Compound, Space group, System, Method, Result
NiCo₂Mn₃, "P4/mmm, no. 123", -1.6% biaxial strain parallel to (001), PBE, density of electronic states g(E) within roughly 0.2 eV on either side of the Fermi level 0.789 states/eV per atom; spin polarization near the Fermi level 59.38 %; highest spin magnetic moment among all atomic sites 3.265 μB; total energy per atom referenced to zero strain 5.419 meV/atom; half-trace of the in-plane stress tensor (compression negative) -4.428 GPa
Cu3Au-type PtNi₃, -, -, LDA, density of electronic states g(E) within roughly 0.2 eV on either side of the Fermi level 1.653 states/eV per atom; mean Fermi speed 2.549 10⁵ m/s; spin polarization near the Fermi level -56.16 %; polycrystalline shear modulus in the Voigt-Reuss-Hill approximation 106.9 GPa; VRH-averaged elastic modulus E 282.5 GPa; single-crystal elastic constant C11 349.0 GPa
Ba2TiNbO6, P4/mmm, on the lattice of Sr2TiNbO6, PBE, density of electronic states g(E) within roughly 0.2 eV on either side of the Fermi level 0.188 states/eV per atom
PtTiSe₄, "P2/m, no. 10", -, PBE+D3(BJ), density of electronic states g(E) within roughly 0.2 eV on either side of the Fermi level 0.269 states/eV per atom
Nb2Ti2CN3, Cmmm, -2.25% uniaxial strain along [001], TPSS, density of electronic states g(E) within roughly 0.2 eV on either side of the Fermi level 0.407 states/eV per atom; total energy per atom referenced to zero strain 6.216 meV/atom; uniaxial stress (tension positive) -8.004 GPa
SnAg₃Pt₃Sb, "Pmm2, no. 25", -, PBE, density of electronic states g(E) within roughly 0.2 eV on either side of the Fermi level 0.436 states/eV per atom
MoZrN₂, "P-3m1, no. 164", -, TPSS, density of electronic states g(E) within roughly 0.2 eV on either side of the Fermi level 0.300 states/eV per atom; mean Fermi speed 3.602 10⁵ m/s
CuTe, -, "isolated sheet, biaxial strain ε_∥ = +1%", PBE, density of electronic states g(E) within roughly 0.2 eV on either side of the Fermi level 0.333 states/eV per atom
Sb2B3N5, R3m, +1% uniaxial strain along [0001], PBEsol, density of electronic states g(E) within roughly 0.2 eV on either side of the Fermi level 0.290 states/eV per atom; total energy per atom referenced to zero strain 0.911 meV/atom; uniaxial stress (tension positive) 2.722 GPa
IrSi₂, "Fm-3m, no. 225", uniaxial strain ∥ [001]: -1.2%, r2SCAN, density of electronic states g(E) within roughly 0.2 eV on either side of the Fermi level 0.318 states/eV per atom; mean Fermi speed 8.635 10⁵ m/s; total energy per atom referenced to zero strain 0.015 meV/atom; uniaxial stress (tension positive) -0.212 GPa
Fe2Co2N, P4/mmm, -, WC, density of electronic states g(E) within roughly 0.2 eV on either side of the Fermi level 0.930 states/eV per atom; spin polarization near the Fermi level -41.07 %; highest spin magnetic moment among all atomic sites 2.281 μB
Ta₃HfC₄, "C2/m, no. 12", +2% biaxial strain parallel to (100), PBE, density of electronic states g(E) within roughly 0.2 eV on either side of the Fermi level 0.305 states/eV per atom